Simulation summary

LDA predicts that NbCu5 (P6_322) has a computed band-gap energy of 0.0 eV.
HSE06 gives CsScCl4 (P42/nmc) (+2% biaxial strain in the (001) plane) a computed band-gap energy of 6.3 eV.